First-principles data

formula & symmetry & case & theory & remark & result \\
\hline
rocksalt-structured Al$_{0.67}$Sc$_{0.33}$N with substitutional La at a cation fraction of 16.7% & - & cell and ions relaxed to zero stress, single Al$_{24}$Sc$_{16}$La$_8$N$_{48}$ SQS cell & r²SCAN+rVV10 & - & effective coordination number of N 4.1; mean bond length of N 2.087 Å \\
near-interfacial V_O in an amorphous ZrO$_2$/Al$_2$O$_3$ bilayer, both layers amorphous & - & interface 1, depth 5.4 Å into a-ZrO$_2$, 3 zirconium neighbors & HISS & one site in one model; shallow levels aren't counted; a lower structure may be missing & stable charge with the Fermi level at the VBM of amorphous ZrO2 2 e; stable charge with the Fermi level at the CBM of amorphous ZrO2 0.00 e \\
gas-phase reaction AsH2(vinyl) → AsH3 + C2H2 & - & - & PBE0-D3(BJ) & not checked against measurements & activation enthalpy at 298 K (one step) 352.1 kJ/mol; activation entropy at 298 K and 1 bar (one step) -2 J/(mol K) \\
gas-phase DEA reaction e⁻ + PdI → Pd + I⁻ & - & - & PBE0-D3(BJ)//ωB97X-D3(BJ) & not checked against measurements; includes a large, rough spin-orbit shift & thermochemical threshold energy at 0 K -0.77 eV \\
V_As near the interface of Al$_2$O$_3$ with cation-terminated In$_{0.5}$Ga$_{0.5}$As(001) & - & within the In$_{0.5}$Ga$_{0.5}$As layer, 4.8 Å from its lower (001) face (cation-terminated) adjoining Al$_2$O$_3$ at interface 2, first shell 2 Ga + 2 In & TASK & one site in one model; the same calculation in HSE06 missed its lab check & effective correlation energy U (charge +2) -0.66 eV \\
single Ga atom on freestanding pristine monolayer 1T-ZrS$_2$ & - & adsorption site, 48-atom periodic sheet & HSE06+rVV10 on r²SCAN+rVV10 geometries & the spin state depends on the k-mesh & highest filled level relative to the vacuum (on the atom's side) -5.06 eV; lowest empty level relative to the vacuum (on the atom's side) -4.81 eV \\
L21 AgAuZn$_2$ & - & single-crystalline, (111) top surface, I ∥ [10$\bar{1}$], specularity parameter p = 0 at all surfaces & r²SCAN + a Boltzmann size-effect model & not checked against measurements; its bulk resistivity comes from a calculation that missed its lab check & square-wire resistivity at 295 K (5 nm wide) 24.8 μΩ cm; square-wire resistivity at 295 K (10 nm wide) 15.4 μΩ cm; square-wire resistivity at 295 K (20 nm wide) 10.7 μΩ cm \\
an adatom of Hf on free-standing monolayer 2H-WSe2 & - & - & r²SCAN+rVV10 & such values missed their lab check & transition level above valence band (+2/+1) -0.61 eV; transition level below conduction band (+2/+1) 2.32 eV; transition level relative to the vacuum level (+2/+1) -5.96 eV \\
the gas-phase dissociative electron attachment e⁻ + AuCl3 → AuCl2⁻ + Cl & - & - & PBE0-D3(BJ)//ωB97X-D3(BJ) & not checked against measurements & thermochemical threshold energy at 0 K -2.98 eV \\
oxygen interstitial defect in a-Ga-Zn-O, Ga/Zn = 1/5 & - & at a site where it rests at charge 0 as a peroxide ion, with O bonded to Zn at 2.03 Å, Zn at 2.04 Å, Zn at 2.06 Å, and O bonded to Zn at 1.93 Å, Zn at 2.10 Å, Fermi level at the conduction band minimum, against ½O2 & DD-PBE0 & a learned potential made the glass; not checked against measurements, and a related check on crystals missed; a single hole may be bound too weakly; one site in one model & formation energy (charge -1) -0.49 eV \\
oxygen interstitial defect in a-Ga-Zn-O, Ga/Zn = 1/1 & - & at a site where it rests at charge 0 as a peroxide ion, with O bonded to Zn at 1.99 Å, Ga at 2.01 Å, and O bonded to Ga at 1.89 Å & HSE06 (relaxed in HSE06) & a learned potential made the glass; not checked against measurements, and a related check on crystals missed; the RPA puts such levels lower in energy; one site in one model; includes a lasting rearrangement of the glass & transition level below conduction band (0/-2) 1.36 eV \\
isolated neutral Ca–Pt diatomic system & - & lowest-energy state found, with respect to the isolated atoms & scalar-relativistic r²SCAN & not checked against measurements; lacks spin-orbit coupling, which matters here & interaction energy (1.6 Å apart) 4.379 eV; interaction energy (1.8 Å apart) -1.384 eV; interaction energy (2 Å apart) -3.578 eV \\
the gas-phase dissociation Ru(CO)3(py)⁺ → Ru(CO)3⁺ + pyridine & - & py: pyridine & ωB97M-V//ωB97X-D3(BJ) & not checked against measurements; far from the other functionals & dissociation energy at 0 K 2.54 eV \\
hcp Ru bicrystal boundary of symmetric tilt type, GB plane (20$\bar{2}$3), tilt axis [1$\bar{2}$10] & - & - & DFT (r2SCAN) & this method missed its lab check & grain boundary energy 1.743 J/m²; excess volume per area 0.27 Å \\
rutile ZnF2 & P42/mnm & - & r²SCAN+rVV10//rev-vdW-DF2 & not checked against measurements & harmonic enthalpy of formation at 298 K (from solid Zn and F2 gas at 1 bar) -2.615 eV/atom \\
SiF$_3$/Mo(110) & - & - & r²SCAN+rVV10//rev-vdW-DF2 & the same calculation in rev-vdW-DF2 missed its lab check & formation energy (against HF(g), SiH4(g) and H2(g)) -5.47 eV \\
P42/nmc-phase ZrO$_2$ whose cation sites are 6.25% Ba and whose O sites are 3.12% vacant, the vacancies compensating the dopant & - & coherent with the (111) plane of the polar phase at -2% biaxial strain, in its own most stable orientation, one SQS supercell (Zr$_{30}$Ba$_2$O$_{62}$) & r²SCAN+rVV10 & this method missed its lab check; the tetragonal cell is distorted, and is tetragonal only on average & mean static permittivity (at fixed strain) 34.9; static permittivity normal to the film (at fixed strain, with its fourfold axis at about 55° to the film's normal) 38.5; lowest principal static permittivity (at fixed strain) 23.3; middle principal static permittivity (at fixed strain) 39.5; highest principal static permittivity (at fixed strain) 41.8 \\
bare W(110) & - & ordered monolayer of the phosphonic acid C11H25O3P (R-PO(OH)2 → RPO3H* + ½ H2, R = undecyl), 4.04 molecules per nm², 2 per cell & rev-vdW-DF2 & this kind of calculation missed its lab check & monolayer thickness (from the uncoated surface's top atom to the molecules', not counting H) 13.7 Å \\
aqueous [Ti(C2O4)(OH)2(H2O)2] & - & octahedral, singlet, ligand bound by 2 carboxyl O; ligand, in any protonation state: oxalate & ωB97M-V/SMD//B3LYP-D4 with 12 explicit outer waters & - & total intrinsic atomic orbital charge on the outer waters 0.25 e \\
the gas-phase abstraction Ir(acac)(CO)2 + CH3 → Ir(CH3C(O)CHC(CH2)O)(CO)2 + CH4 & - & acac: acetylacetonate & ωB97X-D3(BJ) & - & reaction entropy at 298 K and 1 bar -6.9 J/(mol K); zero-point contribution to the reaction enthalpy 5.0 kJ/mol \\
near-interfacial V_O in an amorphous HfO$_2$/InGaZnO$_4$ bilayer, both layers amorphous & - & mixed Ga/Zn coordination (1 Ga, 2 Zn), 1.4 Å inside a-InGaZnO$_4$ from interface 1 & DFT (r2SCAN) & one site in one model; includes a wider rearrangement of the stack; the carrier is trapped on other atoms nearby; not converged with the cell's size; a lower structure may be missing; the same calculation in HSE06 missed its lab check & effective correlation energy U (charge +1) -3.57 eV \\
gaseous Si(OtBu)2⁺ & - & doublet, cation of: bis(tert-butoxo)silicon & ωB97X-D3(BJ) & - & Si-O distance (center to ligand) 1.572 Å; O-Si-O angle 117 degrees \\
amorphous InGaZnO$_4$ cooled from the melt at 270 K/ps & - & Zn atom (bonded to 4 O; 3.94 Å from the defect) at interstitial H (charge -1; as H on metal; nearest metals Zn at 1.6 Å, In at 1.8 Å, Ga at 2.5 Å, Zn at 3.0 Å and In at 3.2 Å) & DFT (r2SCAN) & not checked against measurements; a learned potential made the glass; usually not the lowest form at this charge; without the cell's charged background, about 0.2 eV higher per unit of positive charge; with the core hole its sign may differ & initial-state Zn 1s binding-energy shift (relative to its element's mean in the defect-free film) -0.55 eV; initial-state Zn 1s binding-energy shift (relative to the same atom without the defect) -0.07 eV \\
180° ferroelectric domain wall lying in the (10$\bar{1}$0) plane of wurtzite GaN & - & IDB*, zigzag orientation, biaxial strain ε = +5% in the plane normal to [0001] & DFT (r2SCAN) & not checked against measurements & wall energy 238.3 mJ/m²; barrier for the whole wall to move one step 392.9 mJ/m²; change in polarization across the wall 234.5 μC/cm² \\